Calculated properties

compound & space group & system & theory & metastable transition level above valence band (+2/+1) [eV] & metastable transition level below conduction band (+2/+1) [eV] & metastable transition level above valence band (+1/0) [eV] & metastable transition level below conduction band (+1/0) [eV] \\
\hline
α-aluminum oxide & R$\bar{3}$c & complex of substitutional Si on the Al site and substitutional Cl on the O site (SiAl–ClO) & HSE06 hybrid DFT & 6.55 & 1.55 & 5.61 & 2.49 \\